First-principles data

Q: What does r2SCAN give for a (110)-oriented surface of Be13Si3B6C2 (I-43m, No. 217) (remark: may be polar)?
A: The surface energy σ is 1.96 J m-2.

Task: estimate the r2SCAN result for a (02-21)-oriented surface of Ta9Ir2Cu (P-3c1, No. 165).
Answer: surface energy σ 2.88 J m-2

Task: estimate the r2SCAN result for a (102)-oriented surface of melilite-type Sr2MgGe2O7.
Answer: surface energy σ 1.07 J m-2

Task: estimate the r2SCAN result for a (10-11)-oriented surface of Sc3Pt2In3 (P-62m, No. 189).
Answer: surface energy σ 1.35 J m-2

Task: estimate the r2SCAN+rVV10 result for a (010)-oriented surface of Bi2Fe3O7 (P21, No. 4) (remark: may be polar).
Answer: surface energy σ 0.80 J m-2

Q: What does r2SCAN+rVV10 give for a (001)-oriented surface of CuGa2PS2 (I-4m2, No. 119) (remark: may be polar)?
A: The surface energy σ is 1.57 J m-2.

Q: What does r2SCAN give for a (20-1)-oriented surface of TiTcO4 (C2/m, No. 12)?
A: The surface energy σ is 1.00 J m-2.

Task: estimate the r2SCAN result for the (131) surface of HfTi5C6 (C2/m).
Answer: surface energy σ 1.78 J m-2

Q: What does r2SCAN give for a (10-11)-oriented surface of Zr3Mn3GaSn4 (P63/mmc, No. 194)?
A: The surface energy σ is 1.34 J m-2.

Task: estimate the r2SCAN+rVV10 result for a (10-14)-oriented surface of Pb2SbBr (R-3m, No. 166).
Answer: surface energy σ 0.37 J m-2

Q: What does r2SCAN give for a (11-21)-oriented surface of Hg3Cd4Te6I2 (P3m1, No. 156) (remark: perhaps lowered by a distortion)?
A: The surface energy σ is 0.20 J m-2.

Q: What does r2SCAN give for a (131)-oriented surface of Co3B (Cmcm, No. 63)?
A: The surface energy σ is 2.59 J m-2.

Q: What does r2SCAN give for a (210)-oriented surface of Sr21Bi8Br18 (Fm-3m, No. 225) (remark: may be polar)?
A: The surface energy σ is 0.41 J m-2.

Q: What does r2SCAN give for a (100)-oriented surface of defect chalcopyrite ZnGa2Se4 (I-4, No. 82)?
A: The surface energy σ is 0.51 J m-2.

Task: estimate the r2SCAN+rVV10 result for a (114)-oriented surface of RbTlBr4 (I41/a, No. 88).
Answer: surface energy σ 0.18 J m-2

Task: estimate the r2SCAN result for a (101)-oriented surface of Fe2CoNi (P4/mmm, No. 123).
Answer: surface energy σ 2.42 J m-2

Q: What does r2SCAN give for a (201)-oriented surface of LuCo4Ge2 (P42/mnm, No. 136)?
A: The surface energy σ is 1.77 J m-2.

Q: What does r2SCAN give for a (113)-oriented surface of CoNi6Ga (P4/mmm, No. 123)?
A: The surface energy σ is 2.19 J m-2.

Q: What does r2SCAN+rVV10 give for a (01-13)-oriented surface of Cd3SeS2 (P-3m1, No. 164)?
A: The surface energy σ is 0.57 J m-2.

Q: What does r2SCAN give for a (001)-oriented surface of NiTh4N4 (P4/nmm, No. 129) (no spin)?
A: The surface energy σ is 1.08 J m-2.

Task: estimate the r2SCAN result for a (021)-oriented surface of BeSnAsP (Cc, No. 9).
Answer: surface energy σ 0.94 J m-2

Q: What does r2SCAN give for a (001)-oriented surface of MnPdPt (Pm, No. 6)?
A: The surface energy σ is 1.84 J m-2.

Q: What does r2SCAN+rVV10 give for a (0001)-oriented surface of MgTe (P63/mmc, No. 194)?
A: The surface energy σ is 0.19 J m-2.

Q: What does r2SCAN give for a (105)-oriented surface of Ir4GaAl2 (I4/mmm, No. 139)?
A: The surface energy σ is 2.06 J m-2.